First-principles data

r2SCAN+rVV10 gives an N atom (bonded to 2 H and C, and to Si of the surface; donating an H bond to O) of intact adsorbed (3-aminopropyl)triethoxysilane on amorphous SiO2 with 4.1 F per nm² (coverage 0.69 per nm²) (remark: one small patch, and a learned potential made the glass; the surface is metastable, as it has a lower form) a length of the shortest nitrogen–hydrogen bond of 1.02 Å, a max. N-H bond distance of 1.03 Å, a r(N-C) of 1.50 Å, a r(N_ads–Si_surf) of 2.01 Å, a H···A contact length of the donated hydrogen bond (A = O) of 1.91 Å and a Δz above the uppermost heavy atom of the adsorbate-free surface of -1.3 Å.
r2SCAN+rVV10 gives a surface N atom (bonded to 2 H and Si, and to B of the adsorbate; donating 2 H bonds to N; 0.1 Å above the adsorbate-free surface's top heavy atom) beside intact adsorbed BCl3 on β-Si₃N₄(10-10) (4.5 NH₂/nm², 4.5 NH/nm²) (coverage = 0.76/nm2) a length of the shortest nitrogen–hydrogen bond of 1.03 Å, a max. N-H bond distance of 1.04 Å, a r(N-Si) of 1.84 Å, a N–B bond length to the adsorbate of 1.58 Å and a shortest H···acceptor distance for H-bonds donated to N of 1.92 Å.